Calculations on an interstitial Ag atom (Ag<sub>i</sub>) in antimonselite (Sb<sub>2</sub>Se<sub>3</sub>) with DFT-HSE06 (remark: a lower state may be missing; a charge may not be stable; this method missed its lab check) yield a highest stable defect charge state of 3 e.
With DFT-HSE06, we obtain for C substituting for O (C<sub>O</sub>) in cassiterite (O<sub>2</sub>Sn) (charge +3, spin 1/2, about C1 symmetry, nucleus: O with 3 Sn at 2.03 to 2.12 Å, 2.75 Å from the atom with the most spin) (remark: this charge is never the stable one; a lower, rearranged state exists) a smallest-magnitude principal value of the ¹⁷O hyperfine tensor of -16.0 MHz, an intermediate-magnitude principal value of the ¹⁷O hyperfine tensor of -16.4 MHz, a ¹⁷O principal hyperfine coupling constant (largest in magnitude) of -44.3 MHz and a core correction A<sub>1c</sub> to the ¹⁷O Fermi-contact hyperfine coupling of 7.53 MHz.
Calculations on the ligand transfer F* + Ga(CH3)3 → CH3* + GaF(CH3)2, which hands CH3 to a top Hf atom (originally bonded to 5 F and 3 O) on HfO<sub>2</sub>(-111) (monoclinic, fluorinated surface, 18.3 F/nm²) (1.31 nm² surface cell) with ωB97M-V//r2SCAN+rVV10 (remark: not checked against measurements; the starting site has a lower form; the surface is metastable, as it has a lower form) yield an energy of the deepest minimum found relative to the separated reactants of -0.96 eV and a ΔE (most strongly bound state found → separated products) of 1.93 eV.
Calculations on the gas-phase protolysis Ti(N(CH3)2)2Cl2 + HCOOH → Ti(N(CH3)2)2(HCOO)Cl + HCl with ωB97M-V//ωB97X-D3(BJ) yield an Eckart tunneling correction factor for the highest transition state at 100 °C of 1, an Eckart tunneling correction factor for the highest transition state at 200 °C of 1, an Eckart tunneling correction factor for the highest transition state at 300 °C of 1 and an Eckart tunneling correction factor for the highest transition state at 400 °C of 1.
With LC-ωPBE-D3(BJ)/SMD//B3LYP-D4, we obtain for the oxidation by aqueous peracetic acid plus HF of the Si-Si back bond of SiF<sub>2</sub>-Si on an edge of an H-capped Si10 cluster ((100) model) (nonconcerted oxidation, 3 additional explicit H₂O, 1 M preformed etchant complex) (remark: this method missed its lab check) a ΔG of the reactant complex vs. separated reactants (25 °C) of 22.5 kJ mol⁻¹, a ΔG<sub>TS1</sub> referenced to the separate reactants (Si–O bond making and H transfer, T = 25 °C) of 38.2 kJ mol⁻¹, a Gibbs free energy of the intermediate (adduct) relative to the separated reactants at 25 °C of 40.0 kJ mol⁻¹, a relative Gibbs energy of TS2 at 25 °C (forming Si–O, breaking Si–Si and O–O, 2 H transfers, separated reactants = 0) of 72.3 kJ mol⁻¹ and a relative Gibbs energy of the post-reaction complex (25 °C, separated reactants as zero) of -502.5 kJ mol⁻¹.
Calculations on an O atom (neighbours Zn at 1.95 Å (which has 4 O), Zn at 2.05 Å (5 O), In at 2.14 Å (4 O), In at 2.27 Å (6 O); 1.93 Å from the defect) at an O vacancy (charge +2; the missing O was bonded to 1 In and 3 Zn; nearest metals Zn at 2.3 Å, In at 2.3 Å, Zn at 2.6 Å, Zn at 2.7 Å and Zn at 2.7 Å) in amorphous In-Zn oxide (In:Zn = 1:3) with r2SCAN with half a core hole (remark: such values missed their lab check; a learned potential made the glass) yield an O K-edge absorption onset shift relative to the same atom without the defect of -0.27 eV and a change in oxygen K-edge X-ray absorption centroid energy from that of the same atom without the defect of -0.29 eV.
With rev-vdW-DF2, we obtain for an ordered monolayer of the carboxylic acid C12H22O2 (R-COOH → RCOO* + H*, R = undec-10-enyl, H* on a surface anion) on uncovered (10-10) surface of hexagonal wurtzite-type ZnO (remark: not checked against measurements; a small difference, which magnifies errors) a reaction energy ΔE<sub>r</sub> per molecule inserted into the monolayer (from 2.98 to 3.98 molecules/nm², negative if downhill) of -2.1 eV and a reaction energy ΔE<sub>r</sub> per molecule inserted into the monolayer (from 3.98 to 4.47 molecules/nm², negative if downhill) of -2.1 eV.
Calculations on the reaction Et* → CH2=CH2* + H* (ligand's decomposition on a metal; following C2H6 → Et* + H) on bare Rh(111) facet (0.99 nm² surface cell) with r2SCAN+rVV10 (remark: r2SCAN+rVV10's magnetism here may be an artefact) yield a zero-point correction to the activation barrier of -0.14 eV and a ΔZPE of reaction of -0.12 eV.
Calculations on a Zn atom (with a share of the trapped electrons; neighbours O at 2.04, 2.05 and 2.29 Å; nearest metal Ga at 2.54 Å; 1.56 Å from the defect) at an O vacancy with one H 2.5 Å away (charge -1; as H on metal; the missing O was bonded to 2 Ga and 1 Zn; the metals nearest to the vacant site are Ga at 1.4 Å, Zn at 1.6 Å, Ga at 2.9 Å, Ga at 3.4 Å and Zn at 3.4 Å) in In-Ga-Zn oxide (amorphous, 2:3:1 metal atomic ratio) with DFT-r2SCAN (remark: such values missed their lab check; a learned potential made the glass; metals trap two of the electrons, and in HSE06 such forms are almost never as stable as charge +1) yield a nuclear quadrupole coupling constant C_Q of ⁶⁷Zn of 22.7 MHz and an electric field gradient asymmetry parameter of 0.34.
With r2SCAN ΔSCF on r2SCAN+rVV10 geometries, we obtain for a Cl atom (bonded to Si, and to Zr of the surface; Cl-Si 2.15 Å, Cl-surface Zr 2.81 Å) of intact adsorbed SiHCl3 on pristine (-111) facet of m-ZrO<sub>2</sub> (surface coverage 0.75 nm⁻²) (remark: its lab check passed, but had no case like this; at best metastable, as a reacted form is lower) a Cl 2p3/2 core-level binding energy (CLBE, from the surface's pre-adsorption vacuum level, aligned to one measured peak) of 204.97 eV.
With DFT-r2SCAN, we obtain for Mo diffusion via vacancies in Au in Fm-3m, no. 225 (substitutional on the Au site, paired with V_Au) a Bader charge on Mo at the saddle point of 1.02 e, a magnetic moment of Mo at the transition state of 3.10 μB, a saddle-point relaxation volume of -2.5 Å^3 and a shortest Mo-Au interatomic distance at the saddle point of 2.71 Å.
With PBEsol ΔSCF on r2SCAN+rVV10 geometries, we obtain for a Cl atom (bonded to Mo, and to Ga of the surface; one of 2 alike) of intact adsorbed MoO2Cl2 on pristine (010) facet of β-phase Ga<sub>2</sub>O<sub>3</sub> (surface coverage 0.73 nm⁻²) (remark: not checked against measurements; the surface is metastable, as it has a lower form; at best metastable, as a reacted form is lower) a Cl 2p3/2 core-electron binding energy shift (ΔCEBE) relative to Cl bound to Mo in an isolated MoO<sub>2</sub>Cl<sub>2</sub> molecule of -1.92 eV.
With DFT-r2SCAN, we obtain for interstitial H near the Si(001)/HfSiO<sub>4</sub> interface (HfSiO<sub>4</sub>/Si(001) interface 1 (upper Si face), 0.2 Å into the a-HfSiO<sub>4</sub>, bound to 1 Si in the +1 charge state and 1 Si in the -1 state) (remark: one site in one model; a metastable level in HSE06; its rebonding leaves an atom further out short of a bond; its depth differs with its charge; the same calculation in HSE06 missed its lab check) an E<sub>t</sub> − E<sub>v</sub> (0/-1), Si of 0.32 eV.
Calculations on the reaction P-O + HBr → P-Br + H-O of one molecule with one P-O bond in PSG with a cation fraction P/(P + Si) of 1/9 (model Si<sub>32</sub>P<sub>4</sub>O<sub>74</sub>) (one representative 1.54 Å P–O bond in a 157° P–O–Si linkage, with 4 O ligands on the attacked P and 1 P and 1 Si on the leaving O) with r2SCAN+rVV10 (remark: not checked against measurements; the glass is a bond-switching model) yield a pre-reactive complex energy relative to the separated reactants (free molecule and empty glass) of -0.43 eV.
With DD-PBE0 on HSE06 geometries, we obtain for Zn on Ga's site next to a vacancy of N in wurtzite GaN in P63mc (charge +1, spin 1/2, about Cs symmetry, nucleus: Ga with 4 N at 1.93 to 2.00 Å, 5.28 Å from the atom with the most spin, mean of 2 alike) (remark: this charge is never the stable one; rough, as it's sensitive to the k-mesh; the isotropic part lacks core polarization) a ⁶⁹Ga isotropic hyperfine coupling of 20.5 MHz and a ⁶⁹Ga anisotropic hyperfine parameter b (A∥ = a + 2b) of 1.70 MHz.
Calculations on the reaction Y* + 3 F* + HI(g) → Y vacancy + YF2I(g) + HF(g) at a top Y atom (originally bonded to 3 O and 3 F) on fluorinated Y<sub>2</sub>O<sub>3</sub>(111) surface of the bixbyite phase at a F coverage of 3.1 nm⁻² (1.94 nm² surface cell) with rev-vdW-DF2//r2SCAN+rVV10 (remark: r2SCAN+rVV10 missed its lab check on which materials etch) yield a total reaction energy per atom removed of 7.99 eV.
Calculations on the reaction Ru(acac)2(CO)2* → Ru(CH3C(O)CC(CH3)O)(acac)(CO)2* + H* on Al-terminated RuAl(100) precovered with 14.9 Al per nm² (1.61 nm² cell, acac: acetylacetonate) with harmonic transition-state theory on rev-vdW-DF2 (remark: this method missed its lab check on clean surfaces' barriers; the layer is metastable; may be too fast, as any rise to the separated fragments isn't counted) yield a log10 of the reactive uptake coefficient per gas-surface collision at T = 300 °C of -6.4.
Calculations on N diffusion along the Σ5 (001) twist grain boundary in fcc Ir with RPBE (remark: the same calculation in r2SCAN missed its lab check) yield an energy of the segregated solute minus that at its most stable site in bulk Ir of -1.48 eV.
Calculations on the etch step (*Ge)(*GeH)2GeF + HCl(g) → (*GeH)2GeClF + *GeH (HCl breaking the Ge-Ge back bond) on Ge(110), with one H on each top Ge atom (1.36 nm² cell) with transition-state theory on HSE06-D3(BJ)//r2SCAN+rVV10 with a ωB97M-V cluster correction (remark: r2SCAN+rVV10 missed its lab check on barriers) yield a log10 of the reaction rate per free site in s⁻¹ from the gas phase at 1 Torr and 25 °C of -26.5, a log10 of the reaction rate per free site in s⁻¹ from the gas phase at 1 Torr and 250 °C of -13.7, a log10 of the reaction rate per free site in s⁻¹ from the gas phase at 1 Torr and 600 °C of -6.7, a log10(k/s⁻¹) for barrier crossing from the adsorbed state at 25 °C of -21.8, a log10(k/s⁻¹) for barrier crossing from the adsorbed state at 250 °C of -7.1 and a log10(k/s⁻¹) for barrier crossing from the adsorbed state at 600 °C of 0.7.
With r2SCAN ΔSCF on r2SCAN+rVV10 geometries, we obtain for a C atom (bonded to H and 2 C, and to Pd of the surface) of intact adsorbed hexafluoroacetylacetone (enol) on bare Pd(111) (coverage 0.95 per nm²) (remark: its lab check passed, but had no case like this) an E<sub>B</sub>(C 1s) (E<sub>F</sub> = 0, calibrated to one experimental line) of 284.28 eV.
With LC-ωPBE-D3(BJ)/SMD//B3LYP-D4, we obtain for the aqueous oxidation of the Si-Ge bond of SiH3-GeH3 (a cluster model of SiGe) by H2O2 with NH3 (3 further explicit waters, etchant at 1 mol/L, its parts already together, multistep oxidation) (remark: this method missed its lab check; the change with temperature is unreliable; ωB97M-V's barriers for Ge and SiGe are far above those from measured etch rates) a decadic logarithm of the Eyring–Polanyi rate per bond in s⁻¹ at 80 °C with the pre-formed etchant complex at 1 mol dm⁻³ of -3.6.
Calculations on a Ga–Mg defect pair (Ga<sub>Al</sub>–Mg<sub>Al</sub>) in θ-Al<sub>2</sub>O<sub>3</sub> (charge 0, spin 1/2, on the Al site with 4 O at a mean 1.77 Å and the Al site with 6 O at a mean 1.93 Å, about C1 symmetry, nucleus: Ga with 4 O at 1.82 to 1.84 Å, part of the defect, 4.23 Å from the atom with the most spin) with PBEsol on HSE06 geometries (remark: HSE06, which gave the structure, may spread the hole too far) yield a nuclear quadrupole coupling constant (NQCC) of gallium-69 of 16.3 MHz and a ∫(ρ↑ − ρ↓) dV over the atom's Voronoi cell of 0.000 electrons.
With DFT-r2SCAN, we obtain for an O atom (bonded to 3 In and 1 Zn at 2.07 to 2.29 Å) in In-Ga-Zn oxide (amorphous, 5:1:3 metal atomic ratio) (defect-free, melt-quenched sample 6) (remark: such values missed their lab check; a learned potential made the glass) a ¹⁷O quadrupole coupling C_Q (eQV_zz/h) of 3.78 MHz and an electric field gradient asymmetry parameter of 0.52.
Calculations on a Ga atom (bonded to 4 O; 3.96 Å from the defect) at an O vacancy with one H 2.8 Å away (charge -1; as H on metal; the missing O was bonded to 3 Ga; the metals nearest to the vacant site are Ga at 1.5 Å, Ga at 1.6 Å, Ga at 2.3 Å, Ga at 2.9 Å and Ga at 3.1 Å) in amorphous gallium zinc oxide with an atomic Ga:Zn ratio of 5:1 with DFT-r2SCAN (remark: not checked against measurements; a learned potential made the glass; metals trap two of the electrons; without the cell's charged background, about 0.2 eV higher per unit of positive charge; with the core hole its sign may differ) yield a Ga 1s binding energy shift without final-state effects, relative to the Ga average in the defect-free film of -0.42 eV and a defect-induced initial-state shift in the Ga 1s binding energy of the same atom of -0.11 eV.